{"formula": "Fe3GaO6 (iron gallium oxide)", "sg": "No. 33", "xc": "HSE", "calculated band gap [eV]": 3.23}
{"formula": "ZnGa2Sb2Te", "sg": "No. 44", "xc": "r²SCAN", "calculated band gap [eV]": 0.81}
{"formula": "Sr4Ca4Ti3Ge5O24", "sg": "No. 88", "xc": "HSE", "calculated band gap [eV]": 3.91}
{"formula": "ZrVGe2 (zirconium vanadium germanide)", "sg": "No. 129", "xc": "r²SCAN", "calculated band gap [eV]": 0.00}
{"formula": "HgBe3O4 (mercury beryllium oxide)", "sg": "No. 119", "xc": "r²SCAN+rVV10", "calculated band gap [eV]": 1.20}
{"formula": "LiAl(SO3)2·10H2O", "sg": "No. 1", "xc": "HSE", "calculated band gap [eV]": 6.32}
{"formula": "AgAs15O40", "sg": "No. 5", "case": "start: HSE06", "xc": "GW (G0W0 from HSE06)", "calculated band gap [eV]": 3.47}
{"formula": "Ba2NiRuTe6 (barium nickel ruthenium telluride)", "sg": "No. 5", "xc": "r²SCAN", "calculated band gap [eV]": 0.00}
{"formula": "Li2BaGe", "sg": "Pmmn", "xc": "HSE", "calculated band gap [eV]": 0.00}
{"formula": "Mo2SiO6", "sg": "P21", "xc": "r²SCAN", "calculated band gap [eV]": 0.00}
{"formula": "HP-Bi2O3", "sg": "P31c", "experimental value": "Bi2O3 (phase not stated): band gap = 2.8 eV (n-type)", "xc": "HSE", "calculated band gap [eV]": 2.46}
{"formula": "scheelite ThGeO4", "xc": "r²SCAN", "calculated band gap [eV]": 4.88}